DFT results

In4NAs3 (Amm2) (-2.25% biaxial strain in the (001) plane) was studied in HSE06 (remark: without LO-TO splitting), where its maximum zone-center phonon frequency (no LO-TO splitting) equals 452 cm-1.

V₃W₂ (No. 139) was studied in r²SCAN, where its density of states within about 0.2 eV of the Fermi energy equals 1.023 states/eV per atom.

Within rVV10, MgHg₂ZnSe₄ (No. 160) is found to have a volume of 28.3 A^3/atom.

Ca₂BiNbO₆ (No. 12) was studied in HSE06, where its crystal density equals 5.725 g/cm^3, its average nearest-neighbor distance equals 2.087 Å, its lattice parameter a equals 9.885 Å, its length of lattice vector b equals 5.850 Å, its length of lattice vector c equals 5.754 Å and its cell angle beta (conventional cell) equals 123.6 °.

K₂MgC₂O₆ (No. 166) was studied in WC, where its calculated band gap equals 4.16 eV.

Within PBEsol, CoNiCuAl3 (P3m1) (+0.8% biaxial strain in the (11-20) plane) is found to have a volume of 12.1 A^3/atom.

TaCo₂P₂ (No. 164) was studied in PBEsol, where its bulk elastic modulus equals 231 GPa.

Within r²SCAN, SrAl₄O₇ (No. 15) is found to have a lowest zone-center optical phonon frequency (negative if imaginary) of 100.0 cm-1, an ε∞ (isotropic average) of 2.658 and a long-wavelength index of refraction (isotropic average) of 1.630. In experiments on it, the refractive index is 1.64 (at 589 nm, greatest principal value).